r2SCAN+rVV10 predicts that C$_{2}$H$_{7}$N$_{3}$O$_{2}$ (P$\bar{1}$, triclinic) (under an applied pressure of 4 GPa) has a hole eff. mass (directional harmonic avg.) of 2.619 m₀. DFT-r2SCAN predicts that Mg2MoO5 (Cmcm) (at 5 GPa) has a hole eff. mass (directional harmonic avg.) of 1.657 m₀. rVV10 gives Sn$_{2}$H$_{2}$Cl$_{4}$ (P2$_{1}$/c, monoclinic) a hole eff. mass (directional harmonic avg.) of 1.817 m₀. LAK predicts that In4GaAlN6 (P3) has a hole eff. mass (directional harmonic avg.) of 0.350 m₀. PBEsol+U gives ScAuV2O7 (C2) (remark: doubtful) a hole eff. mass (directional harmonic avg.) of 2.098 m₀. DFT-r2SCAN gives barium aluminum niobate (Fm$\bar{3}$m, cubic) (-1% (111) biaxial strain) (remark: doubtful: the result may have an error that comes from the set-up or the analysis) a hole eff. mass (directional harmonic avg.) of 1.246 m₀. DFT (LDA) predicts that Na$_{2}$YBiTe$_{4}$ (P2/m, monoclinic) (remark: doubtful) has a hole eff. mass (directional harmonic avg.) of 0.351 m₀. DFT-PBEsol gives ordered LiCNSe$_{0.5}$S$_{0.5}$ (Pm, monoclinic) a hole eff. mass (directional harmonic avg.) of 1.270 m₀. rVV10 predicts that ordered Ga$_{0.875}$Al$_{0.125}$S (P3m1, trigonal) (+2% biaxial strain in (0001), no Poisson relaxation) has a hole eff. mass (directional harmonic avg.) of 0.377 m₀, a total energy per atom referenced to zero strain of 7.225 meV per atom and a direction-averaged in-plane stress σ$_{ip}$ (positive for tension) of 2.473 GPa. DFT-r2SCAN gives MgPb$_{4}$SSe$_{4}$ (I4/m, tetragonal) (-0.5% (001) biaxial strain) a hole eff. mass (directional harmonic avg.) of 0.223 m₀. mBEEF predicts that Ca3In2O6 (I4/mmm) has a hole eff. mass (directional harmonic avg.) of 0.914 m₀. DFT-HSE06 predicts that Rb$_{2}$NaNbO$_{4}$ (I$\bar{4}$2m, tetragonal) (remark: doubtful) has a hole eff. mass (directional harmonic avg.) of 2.779 m₀. DFT-r2SCAN gives AgScSe$_{2}$ (P3m1, trigonal) (constrained to the AgAlSe$_{2}$ lattice) a hole eff. mass (directional harmonic avg.) of 0.309 m₀. DFT-PBEsol gives cadmium metaborate (I4/m, tetragonal) a hole eff. mass (directional harmonic avg.) of 1.523 m₀, a G$_{VRH}$ of 42.97 GPa, an aggregate Young's modulus Y (VRH) of 100.7 GPa, an elastic stiffness constant C$_{11}$ of 93.21 GPa and an elastic stiffness constant C$_{12}$ of -0.23 GPa. r2SCAN+rVV10 predicts that Li$_{2}$ThBi$_{2}$ (P$\bar{3}$m1, trigonal) (under an applied pressure of 2 GPa) has a hole eff. mass (directional harmonic avg.) of 0.277 m₀. TM predicts that ordered In$_{0.5}$Al$_{0.25}$Ga$_{0.25}$Se (P1, triclinic) (+1.6% (010) biaxial strain) has a hole eff. mass (directional harmonic avg.) of 0.321 m₀. DFT-PBEsol predicts that In$_{4}$GaAlP$_{6}$ (Cm, monoclinic) (constrained to the In$_{4}$GaAlAs$_{6}$ lattice) has a hole eff. mass (directional harmonic avg.) of 0.084 m₀. TM predicts that NbSeSH (R3m, rhombohedral) has a hole eff. mass (directional harmonic avg.) of 0.806 m₀. HLE17 predicts that AgAlGeO$_{4}$ (I$\bar{4}$, tetragonal) (+2.4% (001) biaxial strain) (remark: doubtful) has a hole eff. mass (directional harmonic avg.) of 4.563 m₀. DFT-r2SCAN gives Sr2CoZnO2S2 (P3m1) (remark: doubtful) a hole eff. mass (directional harmonic avg.) of 0.667 m₀. optB88-vdW predicts that anatase hafnia (I4$_{1}$/amd, tetragonal) has a hole eff. mass (directional harmonic avg.) of 1.819 m₀. DFT-PBEsol predicts that CuFeBr2I2 (P1) (-1% biaxial strain in the (010) plane) has a hole eff. mass (directional harmonic avg.) of 1.221 m₀, a largest local spin magnetic moment μ$_{spin}$ of 3.464 μB, a total energy per atom referenced to zero strain of 0.446 meV per atom and a direction-averaged in-plane stress σ$_{ip}$ (positive for tension) of -0.225 GPa. DFT-HSE06 gives ScTlSe$_{2}$O$_{8}$ (P$\bar{3}$m1, trigonal) (remark: doubtful) a hole eff. mass (directional harmonic avg.) of 6.287 m₀. DFT-PBEsol gives BaCuSeF (P4/nmm, tetragonal) (constrained to the SrCuSeF lattice) (remark: doubtful) a hole eff. mass (directional harmonic avg.) of 0.563 m₀. DFT-PBEsol gives Pb$_{3}$ZrTi$_{2}$O$_{9}$ (P4/mmm, tetragonal) (under an applied pressure of 6 GPa) a hole eff. mass (directional harmonic avg.) of 0.405 m₀. vdW-DF3-opt1 gives lithium disulfide (P6$_{3}$/mmc, hexagonal) a hole eff. mass (directional harmonic avg.) of 0.881 m₀. LDA (VWN) gives GeBi$_{2}$Sb$_{2}$Te$_{7}$ (P$\bar{3}$m1, trigonal) a hole eff. mass (directional harmonic avg.) of 0.113 m₀. PBEsol+D3(BJ) predicts that KPH (P1, triclinic) (+3% uniaxial deformation along [100]) (remark: doubtful) has a hole eff. mass (directional harmonic avg.) of 2.251 m₀. r2SCAN+D3(BJ) gives C4H5BrClN3 (P-1) (+4.5% biaxial strain in the (001) plane, other dimensions held) (remark: doubtful) a hole eff. mass (directional harmonic avg.) of 2.525 m₀. DFT (LDA) predicts that ordered MgSe$_{0.125}$Te$_{0.875}$ (Pmm2, orthorhombic) has a hole eff. mass (directional harmonic avg.) of 0.407 m₀. DFT-PBEsol gives carbon dioxide (Pa$\bar{3}$, cubic) (under an applied pressure of 2 GPa) (remark: doubtful) a hole eff. mass (directional harmonic avg.) of 4.090 m₀. rev-vdW-DF2 gives ordered W$_{0.75}$Mo$_{0.25}$SeTe (Cm, monoclinic) (+1% uniaxial deformation along [100]) (remark: doubtful) a hole eff. mass (directional harmonic avg.) of 0.582 m₀.